First-principles data

## VZnCd2 (P4/mmm)
PBEsol+DMFT results
calculated band gap: 0.00 eV

## UCuSn intermetallic (P63/mmc)
MACE-MPA-0 (machine-learned potential) results
formation energy: -0.03 eV/atom

## Ti2GaC MAX phase (P63/mmc)
PBEsol results
density of states within about 0.4 eV of the Fermi energy: 0.382 states/eV per atom

## Fe2NiGa (F-43m)
PBEsol+DMFT results
long-time d-shell moment in the paramagnet (maximum over sites): 2.376 μB
instantaneous d-shell moment (maximum over sites): 2.642 μB